Calculated properties

Formula & Symmetry & Case & Method & Average Mössbauer isomer shift (IS) referenced to CaSnO3 or SnO2 [mm/s] \\
\hline
Ba2Pt3AuSn4 & P-4m2 & recoil-free γ-ray resonance absorption by tin-119 & r2SCAN & 1.85 \\
Nb12InSn3 & Pmmm & recoil-free γ-ray resonance absorption by tin-119 & r2SCAN & 1.40 \\